Simulation summary

| compound | symmetry | case | method | remark | result |
|---|---|---|---|---|---|
| LaAg2In | Fm-3m | -1.5% biaxial strain in the (110) plane | PET-MAD-S 1.6 (machine-learned potential) | - | E(ε) − E(0) 1.755 meV per atom; mean in-plane normal stress in the tension-positive convention -0.845 GPa |
| Ba2TiSnO6 | No. 99 | ε_biax = -1% in the (001) plane | rigid-ion Morse (force field) | doubtful | E(ε) − E(0) 2.269 meV per atom; mean in-plane normal stress in the tension-positive convention -2.767 GPa |
| ordered Si2.5Ge0.5N4 | No. 9 | +2% (001) biaxial strain, out-of-plane dimension fixed | DFT-PBEsol | - | E(ε) − E(0) 13.44 meV per atom; mean in-plane normal stress in the tension-positive convention 9.855 GPa |
| Mg4SnGeSi2N8 | P1 | -2% uniaxial strain along [001] | MACE-MPA-0 (machine-learned potential) | - | E(ε) − E(0) 2.780 meV per atom; σ (uniaxial, tension positive) -3.787 GPa |
| ordered Mg0.375Zn0.625O | No. 6 | under +2.25% shear between [001] and [010] | PBEsol+D3 | - | E(ε) − E(0) 0.687 meV per atom; shear stress τ 0.834 GPa |
| lisitsynite (KBSi2O6) | - | +3% uniaxial deformation along [001], cell otherwise fixed | DFT-PBEsol | - | E(ε) − E(0) 4.984 meV per atom; σ (uniaxial, tension positive) 4.324 GPa |
| Rb4GaVF12 | No. 164 | +3% uniaxial deformation along [0001], cell otherwise fixed | r2SCAN+D3(BJ) | - | E(ε) − E(0) 0.989 meV per atom; σ (uniaxial, tension positive) 0.575 GPa |
| GeSb2Se4 | - | two-dimensional structure, uniaxial strain εyy = -1%, y in-plane and ⊥ shortest lattice vector | DFT (LDA) | - | E(ε) − E(0) 0.589 meV per atom; uniaxial membrane stress (negative in compression) -1.024 N/m |
| 2H-ScCuO2 | - | +1.6% (0001) biaxial strain, out-of-plane dimension fixed | PET-OMat-S (machine-learned potential) | - | E(ε) − E(0) 5.622 meV per atom; mean in-plane normal stress in the tension-positive convention 4.137 GPa |
| Li5AgCl6 | No. 12 | ε_biax = +1% in the (010) plane | DFT (LDA) | - | E(ε) − E(0) 0.661 meV per atom; mean in-plane normal stress in the tension-positive convention 0.785 GPa |
| trigonal Te | - | under +2.25% shear between [1-100] and [11-20] | DFT (LDA) | - | E(ε) − E(0) 1.105 meV per atom; shear stress τ 0.500 GPa |
| ordered Si2.5Ge0.5C2 | No. 119 | +1.5% uniaxial deformation along [001], cell otherwise fixed | DFT-PBEsol | - | E(ε) − E(0) 2.716 meV per atom; σ (uniaxial, tension positive) 4.463 GPa |
| RuRhAl2 | P4/mmm | +2% uniaxial strain along [110], other dimensions held | MACE-MPA-0 (machine-learned potential) | - | E(ε) − E(0) 6.078 meV per atom; σ (uniaxial, tension positive) 7.012 GPa |
| ordered Sn0.3125Ge0.4375Si0.25 | No. 156 | under +1.5% shear between [1-100] and [11-20] | DFT-PBEsol | - | E(ε) − E(0) 0.163 meV per atom; shear stress τ 0.225 GPa |
| InBN2 | No. 8 | +2% uniaxial strain parallel to [010] | DFT-PBEsol | - | E(ε) − E(0) 6.424 meV per atom; σ (uniaxial, tension positive) 9.211 GPa |
| ordered Mg0.5Zn0.5O | No. 31 | +1.6% (001) biaxial strain, out-of-plane dimension fixed | rigid-ion Morse (force field) | - | E(ε) − E(0) 5.747 meV per atom; mean in-plane normal stress in the tension-positive convention 4.678 GPa |
| LiBaAs | No. 187 | ε_biax = +1.2% in the (0001) plane | DFT-PBE | - | E(ε) − E(0) 2.049 meV per atom; mean in-plane normal stress in the tension-positive convention 1.024 GPa |
| ordered Hf0.5Zr0.5O2 | No. 115 | ε_biax = +2.4% in the (001) plane | DFT (LDA) | - | E(ε) − E(0) 22.89 meV per atom; mean in-plane normal stress in the tension-positive convention 13.74 GPa |
| Bi5SbS9 | - | sheet, +1% biaxial strain in its plane | PET-OMAD-S (machine-learned potential) | - | E(ε) − E(0) 1.299 meV per atom; mean in-plane 2D stress (positive = tensile) 0.746 N/m |
| WMoO6 | P4cc | -2% biaxial strain in the (110) plane | DFT-PBEsol | - | E(ε) − E(0) 8.392 meV per atom; mean in-plane normal stress in the tension-positive convention -5.516 GPa |
| ordered GaP0.2As0.8 | No. 82 | +1.5% (001) biaxial strain, out-of-plane dimension fixed | WC | - | E(ε) − E(0) 5.065 meV per atom; mean in-plane normal stress in the tension-positive convention 2.352 GPa |
| TiSiO4 | No. 65 | +2.4% uniaxial deformation along [100], cell otherwise fixed | rigid-ion Morse (force field) | - | E(ε) − E(0) 7.153 meV per atom; σ (uniaxial, tension positive) 9.804 GPa |
| alpha-cristobalite SiO2 | - | under +4.5% shear between [001] and [100] | non-SCC DFTB (tight binding) | - | E(ε) − E(0) 5.988 meV per atom; shear stress τ 3.131 GPa |
| MgSn3O4 | No. 8 | +2.4% uniaxial strain parallel to [001] | PBE+D3(BJ) | - | E(ε) − E(0) 1.582 meV per atom; σ (uniaxial, tension positive) 1.234 GPa |